Calculated properties

| Compound | Space group | Method | ε_2^inter(0.5 eV) | ε_2^inter(0.75 eV) | ε_2^inter(1 eV) | ε_2^inter(1.25 eV) | ε_2^inter(1.5 eV) | ε_2^inter(2 eV) |
|---|---|---|---|---|---|---|---|---|
| Ta2WMo | Fm-3m | DFT-r2SCAN | 32 | 27 | 24 | 25 | 24 | 15 |